hybrid DFT (HSE06) gives niobium substituting for silicon in 3C-silicon carbide (remark: a further charge may be stable) a highest thermodynamically stable charge state of 1 e and a lowest stable net charge of 0.00 e.